First-principles data

With DFT-r2SCAN, we obtain for substitutional B on the Ga site complexed with F at an interstitial site in GaN (gallium nitride) (charge 0, C1 but nearly Cs symmetry, local vibrational mode: the 4th highest of 7) (remark: may lie within the host's longitudinal optical band) a fraction of the mode's kinetic energy localized on the defect's B atom of 0.38, a KE(N)/KE(mode) for N at 1.62 Å from defect B (higher ratio of 2 such atoms) of 0.11, a fractional contribution to the mode's kinetic energy from the smaller contributor of 2 nitrogen atoms 1.62 Å from the defect's boron of 0.09, a modal KE fraction (N neighbour, 1.63 Å from defect B) of 0.03 and a polar angle θ of the displacement relative to c (defect B) of 18 degrees.
With DFT-r2SCAN, we obtain for substitutional C on the As site complexed with H at an interstitial site in AlAs (aluminum arsenide) (charge -2, C2v symmetry, local vibrational mode: the 4th highest of 14) a fraction of the mode's kinetic energy localized on the defect's C atom of 0.81, a KE(Al)/KE(mode) for Al at 1.79 Å from defect H (higher ratio of 2 such atoms) of 0.05, a fractional contribution to the mode's kinetic energy from the smaller contributor of 2 aluminum atoms 1.79 Å from the defect's hydrogen of 0.05, a KE(Al)/KE(mode) for Al at 1.98 Å from defect C (higher ratio of 2 such atoms) of 0.04, a fractional contribution to the mode's kinetic energy from the smaller contributor of 2 aluminum atoms 1.98 Å from the defect's carbon of 0.03 and an angle of the mode eigenvector to a ⟨100⟩ axis at the defect's carbon atom of 1 degrees.